formula & symmetry & case & functional & remark & result \\
\hline
AB-type thermal ALD process for Ir on Ir(100) (A = Ir(C2H4)2Cp, B = N$_{2}$H$_{4}$) & - & doses: 10 Pa for 2 s then 100 Pa for 10 s, with 5 s purges & a mean-field microkinetic model on rev-vdW-DF2 (worse than guessing on published processes) & this model missed its lab check; the model has no sink for the precursor's carbon, so any that stays limits growth; no growth of Ir, with solid C favoured; that may be false, as this functional puts deposition too far uphill & net Ir growth per cycle (100 °C) 0.00 atoms/nm²; net Ir growth per cycle (200 °C) 0.00 atoms/nm²; net Ir growth per cycle (300 °C) 0.051 atoms/nm² \\
β-Si$_{3}$N$_{4}$(0001) covered with NH$_{2}$ (6.0 nm⁻²) and NH (6.0 nm⁻²) & - & band of the Hf-N stretch of NH2 bonded to Hf (mixed with the rock of NH2 bonded to Hf and Si; one mode per cell) at the reacting site after the step N-HfCl3* + NH3 → N-HfCl2(NH2)* + HCl (earlier: HfCl4 binds at N-H and loses Cl as HCl), cell area 1.5 nm² & rev-vdW-DF2 & not checked against measurements; the product may have lower forms; less sure, as it couples to atoms that were held & infrared intensity (per cell, field normal to the surface) 0.1 km/mol \\
substitutional Zr on the Ru site in amorphous Ru$_{37}$Ta$_{37}$N$_{26}$ & - & averaged over sites & RPBE on r2SCAN geometries & not checked against measurements; a learned potential made the glass; only 1 site gave a value; sites were chosen for an easy hop of the host's atom & binding energy to a neighbouring Ru vacancy (positive if they attract) -0.28 eV \\
SnS$_{2}$ (tin disulfide) & #164 & 1T polytype, uniaxial tension along [10$\bar{1}$0], all other stress components relaxed & optB88-vdW & - & true tensile stress (at 1% tensile strain) 1.04 GPa; true tensile stress (at 2.5% tensile strain) 2.50 GPa; true tensile stress (at 5% tensile strain) 4.65 GPa; true tensile stress (at 7.5% tensile strain) 6.42 GPa; true tensile stress (at 10% tensile strain) 7.78 GPa; true tensile stress (at 12.5% tensile strain) 8.70 GPa \\
gaseous GaCl2(NHtBu) & - & name: (tert-butylamido)dichlorogallium & binary-encounter-Bethe (BEB) theory on G0W0 levels//ωB97X-D3(BJ) & not checked against measurements & electron energy at the peak of the ionization cross section 74 eV \\
CH$_{3}$* on Al/Rh-terminated RhAl(110) precovered with 5.9 Al(CH$_{3}$)/nm² & - & surface cell area 1.01 nm² & rev-vdW-DF2 & this method missed its lab check on clean surfaces; the layer rearranges into a higher form than its reference, and a lower one may exist & adsorption energy (negative if bound) -1.21 eV; change in adsorption energy from the clean surface (positive if weaker) 0.71 eV \\
Cl-terminated Si$_{0.5}$Ge$_{0.5}$(100)-(2×1) (one Cl per dimer atom) after adsorption of 13.1 O atoms/nm² & - & removal of one surface atom as SiCl(g), 1.23 nm² surface cell & rev-vdW-DF2//r2SCAN+rVV10 & not checked against measurements; a rebuilt layer, which a real surface needn't reach; an upper bound; one random arrangement of the alloy & removal energy (at the easiest site found, with any ligands taken from the surface) 6.05 eV \\
one Li atom on free-standing pristine monolayer 1H-MoS2, at 6% biaxial tension & - & - & rev-vdW-DF2 on r2SCAN+rVV10 geometries & not checked against measurements; assumes that the spin changes freely & barrier to pass through the sheet from where it lands 3.20 eV \\
ordered In$_{0.25}$Al$_{0.75}$As & #215 & oxygen interstitial defect, chemically ordered alloy & HSE06 & a lower state may be missing; this method missed its lab check & highest stable charge 0.00 e; lowest stable charge -2 e \\
clean α-Al$_{2}$O$_{3}$(0001) surface & - & reaction Al* + 2 Zn(CH3)2(g) → [2 Zn in Al's place, with 1 CH3 adsorbed]* + Al(CH3)3(g) at a top Al atom (originally bonded to 3 O), 1.37 nm² surface cell & HSE06-D3(BJ)//r2SCAN+rVV10 & not checked against measurements & reaction energy of the conversion 0.93 eV \\
monoclinic hafnium oxide & - & selenium-on-oxygen substitution, charge -1, spin 1/2, on the O site with 3 Hf at a mean 2.08 Å, about C1 symmetry, nucleus: Hf with 7 O at 2.04 to 2.26 Å, 6.71 Å from the atom with the most spin & HSE06 & hardly checked against measurements for such a metal; the orbital term is left out, and may be large; the isotropic part lacks core polarization & principal ¹⁷⁷Hf hyperfine value (smallest in size) 6.92 MHz; principal ¹⁷⁷Hf hyperfine value (middle in size) 6.98 MHz; principal ¹⁷⁷Hf hyperfine value (largest in size) 7.18 MHz \\
bare (010) face of beta-Ga$_{2}$O$_{3}$ & - & C atom (bonded to 3 H and C; C-C 1.52 Å) of intact adsorbed acetylacetone (enol), adsorbed at an areal density of 0.73/nm² & HSE06 ΔSCF on r2SCAN+rVV10 geometries & its lab check passed, but had no case like this; the surface is metastable, as it has a lower form; at best metastable, as a reacted form is lower; a bond of the surface opens & core-level C 1s binding energy (from the vacuum level of the adsorbate-free surface, calibrated to one measured line) 289.96 eV \\
polar orthorhombic (Pca21) ZrO$_{2}$ with La on 3.12% of the cation sites and H on 1.56% of the anion sites & - & fully relaxed, one Zr$_{31}$LaO$_{63}$H special quasirandom structure (SQS), single-domain, x_1 along the long axis and x_3 along P, with P referenced to fluorite & HSE06 & not checked against measurements & elastic constant C44 88 GPa; elastic constant C55 78 GPa; elastic constant C66 116 GPa \\
single H atom on freestanding 1L h-BN with one V_B defect & - & where it comes down on the surface & r2SCAN+rVV10 & - & distance from the sheet's mid-plane 0.36 Å; Bader charge of H 0.49 e; magnetic moment in the PAW sphere of H 0.00 μB; shortest distance from the guest H to the sheet's N 1.01 Å; largest displacement of an atom of the sheet 0.71 Å; net spin moment 0.00 μB \\
clean In-adatom InN(0001)-(2×2) surface & - & neutral Zn atom on In's site, 1.30 nm² surface cell & rev-vdW-DF2//r2SCAN+rVV10 & r2SCAN+rVV10 missed its lab check; the polar slab has an unscreened field; the reference's carrier lies at the surface, so it depends on that one's depth & segregation energy from the fifth atomic layer to an adatom's place (negative if favourable) -0.16 eV \\
tetragonal lead titanate & - & calcium-on-lead substitution & HSE06 & - & distance from the Ca atom to its nearest neighbour, O (charge 0) 2.39 Å; displacement of the Ca atom from the lattice site (charge 0) 0.11 Å \\
a single Cu adatom at a B step (with a triangular microfacet) of Zn(0001) & - & - & transition-state theory on PBEsol with r2SCAN+rVV10's prefactor & the same calculation in r2SCAN+rVV10 missed its lab check on barriers; the prefactor is assumed, and may be tenfold off; only a scale, as the barrier is under 3 kT & rate per path of descending the step by exchange (25 °C) 7.8e+11 s⁻¹; rate per path of descending the step by exchange (100 °C) 9.9e+11 s⁻¹; rate per path of descending the step by exchange (250 °C) 1.3e+12 s⁻¹; rate per path of descending the step by exchange (400 °C) 1.5e+12 s⁻¹ \\
CuInP$_{2}$S$_{6}$-type monolayer of AgAlP$_{2}$S$_{6}$ & - & undistorted form, lattice and atoms fully relaxed & r2SCAN+rVV10 & not checked against measurements; it has no polar well & energy relative to the polar form -0.01 meV per 10-atom cell \\
polar o-phase (Pca21) Hf$_{0.5}$Zr$_{0.5}$O$_{2}$ (001) layer between two grounded Si-terminated CoSi$_{2}$ (001) contacts & - & 8 cation planes thick, ordered alloy, fluorite-type CoSi2 strained to fit the film, abrupt single-domain model, polarization counted from cubic fluorite, with 1/2 N added for each outermost cation at its top interface, at the bottom electrode & RPBE on r2SCAN+rVV10 geometries & the same calculation in r2SCAN+rVV10 missed its lab check; the electrode is strained by up to 5.1%; includes any change in the interface's bonding & change in the electron barrier on polarization switching (pointing away from the electrode minus toward it) -0.07 eV \\
α-cristobalite SiO$_{2}$(101) with 4.9 Q³ silanols/nm² & - & C atom (in C5H14InO; bonded to 3 H and C; one of 2 alike) of reacted InMe2(OiPr) (turned into C5H14InO (with H from the slab, on O)), adsorbed at an areal density of 0.61/nm² & PBEsol ΔSCF on r2SCAN+rVV10 geometries & not checked against measurements; other products may be lower & core-level C 1s binding-energy shift (relative to C bonded to 3 H and C in gaseous InMe2(OiPr), a mean over 2 such atoms) 0.62 eV \\
first intermediate of Mo–O bond scission in MoO$_{2}$(OH)-OMoO$_{2}$OH (MoO$_{3}$ cluster model) by HF in water & - & 6 further explicit waters, etchant at 1 mol/L, a path on which the metal first binds the new group; at this point: with the bond whole and a new group other than water on the metal & ωB97M-V/SMD//B3LYP-D4 & - & Mo-O Wiberg bond order (bond to the leaving group) 0.85; intrinsic atomic orbital charge on the central Mo 1.92 e; intrinsic atomic orbital charge on the leaving O -0.80 e; Mo-F Wiberg bond order (new bond) 0.54 \\
Ru2Al3 & I4/mmm & In migration by the vacancy mechanism, on Al's site, paired with a vacancy of Al & PBEsol on r2SCAN geometries & not checked against measurements & solute-vacancy binding energy (positive if they attract) 0.23 eV \\
hydroxylated bixbyite Y2O3(111), with 3.1 bridging OH per nm² & - & Cl atom (bonded to 3 Y of the surface) of reacted HfCl4 (split into Cl3Hf (on O and Y) and Cl (on Y)), coverage 0.52 per nm² & r2SCAN ΔSCF on r2SCAN+rVV10 geometries & its lab check passed, but had no case like this; other products may be lower & core-level Cl 2p3/2 binding energy (from the vacuum level of the adsorbate-free surface, calibrated to one measured line) 202.03 eV \\
hydroxylated (110) face of rutile SnO$_{2}$ with 4.7 terminal OH and 4.7 bridging OH per nm² & - & reaction OH* + HCOOH → O2CH* + H2O (surface group's replacement), 1.29 nm² surface cell & transition-state theory on ωB97M-V//r2SCAN+rVV10 & not checked against measurements; sensitive to the slab's thickness & log10 of the rate of crossing the barrier in s⁻¹ (from the gas at 1 Torr, per free site, 100 °C) -5.3; log10 of the rate of crossing the barrier in s⁻¹ (from the gas at 1 Torr, per free site, 200 °C) -4.1; log10 of the rate of crossing the barrier in s⁻¹ (from the gas at 1 Torr, per free site, 300 °C) -3.3; log10 of the rate of crossing the barrier in s⁻¹ (from the gas at 1 Torr, per free site, 400 °C) -2.7; log10 of the rate constant of crossing the barrier in s⁻¹ (from the adsorbed state, 100 °C) -2.8; log10 of the rate constant of crossing the barrier in s⁻¹ (from the adsorbed state, 200 °C) 0.4 \\
Hf$_{0.5}$Zr$_{0.5}$O$_{2}$ in the monoclinic P21/c phase, Y substituting on 6.25% of cation sites and H on 3.12% of anion sites & - & 0 GPa, Hf$_{15}$Zr$_{15}$Y$_{2}$O$_{62}$H$_{2}$ quasirandom supercell, single configuration & LDA & not checked against measurements & mean optical permittivity 5.09 \\
non-crystalline In–Ga–Zn oxide with [In]:[Ga]:[Zn] = 1:3:6 & - & Ga atom (bonded to 4 O; 3.56 Å from the defect) at interstitial H (charge -1; as H on metal; nearest metals Zn at 1.7 Å, Zn at 1.7 Å, Zn at 3.1 Å, Zn at 3.1 Å and Zn at 3.3 Å) & HSE06 on r2SCAN geometries & such values missed their lab check; a learned potential made the glass; usually not the lowest form at this charge & quadrupole coupling C_Q of ⁷¹Ga 18.8 MHz \\
free-standing (10$\bar{1}$1) film of hexagonal La$_{2}$O$_{3}$, space group P-3m1, 6 cation layers thick & - & 3.9 × 3.9 × 6.1 Å cell setting, 2×1 lateral supercell, uptake of 3 HF per 55 Å² of each surface & r2SCAN+rVV10 & not checked against measurements & surface energy (mean of both faces, relative to the crystal and free HF at 0 K) -0.94 J/m²; energy relative to the bulk hexagonal (P-3m1) phase and free HF at 0 K -268.8 meV per cation; energy change from the bare film (per HF taken up, negative if favorable) -2.776 eV \\
4H-SiC & P63mc & Zn on Si's site, 4H polytype, hexagonal (h) Si site, charge -1, 1 unpaired electron, no free-carrier scattering, 1e20 defects/cm³ & PBEsol (partly with r2SCAN force constants) + T-matrix and Boltzmann transport & the same calculation in r2SCAN missed its lab check on dopants that give free carriers; the defect's scattering is probably a little low; leaves out scattering by the defect's spin or reorientation; rough, as its electronic state depends on the k-points; sensitive to a small gap between the defect's levels & mean phonon-defect scattering rate from the force-constant change alone (2 THz) 0.37 ns⁻¹; mean phonon-defect scattering rate from the force-constant change alone (3 THz) 1.9 ns⁻¹; mean phonon-defect scattering rate from the force-constant change alone (4 THz) 6.7 ns⁻¹; mean phonon-defect scattering rate from the force-constant change alone (6 THz) 55 ns⁻¹; mean phonon-defect scattering rate from the force-constant change alone (8 THz) 140 ns⁻¹; mean phonon-defect scattering rate from the force-constant change alone (12 THz) 96 ns⁻¹ \\
cadmium-doped SiGe (F-43m) with a dopant concentration of 7.3×10²⁰ atoms/cm³ (3.12% of the silicon replaced) & - & ordered-alloy model without spin-orbit coupling, periodic arrangement of neutral dopant atoms, undoped bulk r2SCAN cell dimensions & TASK on r2SCAN geometries & not checked against measurements; its carriers are neither clearly free nor bound & magnetic moment per dopant 0.20 μB; magnetic moment on Cd 0.02 μB; magnetic moment on Cd's neighbors 0.05 μB \\
amorphous Ga-Zn oxide (Ga:Zn = 1:5) & - & O atom (bonded to 2 Ga; to 2 Ga and 1 Zn without the defect; 3.12 Å from the defect) at interstitial H (charge -1; as a hydroxyl; nearest metals Ga at 2.4 Å, Zn at 2.6 Å, Zn at 2.7 Å, Zn at 2.8 Å and Zn at 2.8 Å) & HSE06 on r2SCAN geometries & such values missed their lab check; a learned potential made the glass; metals trap two of the electrons, and in HSE06 such forms are almost never as stable as charge +1; includes a lasting rearrangement of the glass; the sign means little, as η is near 1 & quadrupole coupling C_Q of ¹⁷O -5.44 MHz \\
gas-phase ion-pair formation e⁻ + TeH(NHtBu) → TeH⁻ + NHtBu⁺ (rearranged) + e⁻ & - & - & r2SCAN-D4//ωB97X-D3(BJ) & not checked against measurements & thermochemical threshold energy at 0 K 4.80 eV \\
zinc-blende InP & F-43m & Au on In's site, charge +1, spin 3/2, about Td symmetry, nucleus: P with 4 In at 2.56 to 2.57 Å, 6.42 Å from the atom with the most spin, mean of 12 alike & r2SCAN on HSE06 geometries & the ground state is unsure; the isotropic part lacks core polarization & isotropic ³¹P hyperfine coupling a 9.73 MHz; axial ³¹P hyperfine coupling b (A∥ = a + 2b) 4.46 MHz \\